Calculated properties

When Li$_3$PO$_4$ (lithium phosphate) in Pnma, no. 62 (under biaxial strain of -1% in the (001) plane) is calculated with GGA-PBEsol, the largest O–ligand distance in the first coordination shell is 1.554 Å and the strain along the (001) plane normal is 0.742 %.
When MnTiO$_4$ (manganese titanium oxide) in Cmmm, no. 65 (under biaxial strain of +1.6% in the (100) plane) is calculated with DFT-LDA, the largest O–ligand distance in the first coordination shell is 2.009 Å and the strain along the (100) plane normal is -0.626 %.
When Nb$_2$O$_5$ (niobium pentoxide) in Cmmm, no. 65 (-0.8% uniaxial strain parallel to [100]) is calculated with GGA-PBEsol, the largest O–ligand distance in the first coordination shell is 2.221 Å and the average transverse strain is 0.266 %.
When thortveitite-type yttrium disilicate (+1% uniaxial strain parallel to [001]) is calculated with r2SCAN meta-GGA, the largest O–ligand distance in the first coordination shell is 1.636 Å and the average transverse strain is -0.331 %.